We ran PBEsol+D3(BJ) on SrAgTeBr [P4/nmm] and found that its electron band mass is 0.31 m0.
When antifluorite Mg2C (-2.25% biaxial strain in (001), no Poisson relaxation) is calculated with r2SCAN, the electron band mass is 0.27 m0.
We ran rev-vdW-DF2 on WS2 [P-6m2] (at 3 GPa) and found that its electron band mass is 0.56 m0.
When CuS2TaO7 [Cmcm] is calculated with r2SCAN+D3(BJ) (remark: doubtful), the electron band mass is 2.14 m0.
When C4H5N3O2 [P1] (uniaxially strained by +3% along [100], zero transverse strain) is calculated with r2SCAN+D3(BJ) (remark: doubtful), the electron band mass is 2.78 m0.
When CaGa4O7 [C2/c] (uniaxial strain ε = +2.4% along [100]) is calculated with PBEsol, the electron band mass is 0.35 m0.
When CClAs [I4mm] (pressurized to 1.5 GPa) is calculated with MS0, the electron band mass is 0.91 m0.
When PbSO3 [P21/m] (applied [010]–[100] shear of +3.6%) is calculated with PBEsol, the electron band mass is 0.71 m0.
When CdPb4SSe4 [I4/m] is calculated with r2SCAN (remark: doubtful), the electron band mass is 0.23 m0.
When Sn3P4 [P-43m] (+1.6% biaxial strain in the (111) plane, other dimensions held) is calculated with mBJ (remark: doubtful), the electron band mass is 0.27 m0.
We ran HSE06 on Ta3NbO10 [Cm] (remark: doubtful) and found that its electron band mass is 0.45 m0.
We ran PBEsol on ScIn3S6 [R-3] and found that its electron band mass is 0.15 m0.